Simulation summary

C6H4ClN3 (P-1) by rVV10 (remark: doubtful) -> electron effective mass m* 3.70 m_e
In3YLa2S6 (C2/m) by MVS -> electron effective mass m* 0.90 m_e
ordered BeZnS0.5Te1.5 (Pmm2), pressurized to 2 GPa by LDA -> electron effective mass m* 0.20 m_e
Pb5S2Se2Te (R3m) by r²SCAN (remark: doubtful) -> electron effective mass m* 0.16 m_e
Al2Zn2N2SO (Pm), cell parameters taken from Zn2Ga2N2SO by PBEsol -> electron effective mass m* 0.23 m_e
ordered BaAl0.5Ga0.5SnH (P3m1), +0.75% uniaxial strain parallel to [0001] by GLLB-SC -> electron effective mass m* 0.06 m_e
ordered CdGe0.5Si0.5P2 (I-4) by r²SCAN -> electron effective mass m* 0.26 m_e
Hf2SnSrO6 (P4/mmm) by MS2 (remark: doubtful) -> electron effective mass m* 0.82 m_e
C12O12Ru4S4 (I-43m), pressurized to 3 GPa by optB88-vdW -> electron effective mass m* 2.65 m_e
ZrKCs2OF5 (I4mm) by PBEsol -> electron effective mass m* 0.48 m_e
tetragonal PtS, +1.5% biaxial strain in (001), no Poisson relaxation by rSCAN -> electron effective mass m* 1.01 m_e
Ni2Sc2O7 (Fd-3m) by r²SCAN -> electron effective mass m* 0.83 m_e
thiourea phase V (CH4N2S), pressurized to 4 GPa by vdW-DF -> electron effective mass m* 1.32 m_e
HfPtS3Te (P3m1) by r2SCAN+SOC -> electron effective mass m* 0.68 m_e
Ba3SSe2 (Immm), +4.5% shear, axes [001] and [100] by GLLB-SC (remark: doubtful) -> electron effective mass m* 0.45 m_e
C4H4N8 (P21/c) by r2SCAN+D3(BJ) -> electron effective mass m* 1.66 m_e
Zn3BeS4 (P-43m) by HSE06 -> electron effective mass m* 0.24 m_e
Zn2HgSnS4 (I-42m), -3% biaxial strain parallel to (001) by r²SCAN (remark: doubtful: two programs disagree under PBEsol) -> electron effective mass m* 0.67 m_e
MgHgCdSe3 (P3m1), on the lattice of MgHgCdS3 by PBEsol -> electron effective mass m* 0.06 m_e
orthorhombic TiBaO3 by HISS+SOC -> electron effective mass m* 0.80 m_e [lab value: TiBaO3 (phase not stated): electron mass = 10 m_e (smallest effective mass, slightly oxygen-deficient)]
PdSiS (Pca21) by BEEF-vdW (remark: doubtful: the gap is so narrow that the bands may be inverted) -> electron effective mass m* 0.16 m_e
PtCaO3 (Cmcm) by GLLB-SC -> electron effective mass m* 1.27 m_e
SrCa2MoN4 (Pmn21), at 2 GPa by N12 (remark: doubtful) -> electron effective mass m* 1.45 m_e
Cu2KPSe4 (I222) by MGGAC -> electron effective mass m* 0.65 m_e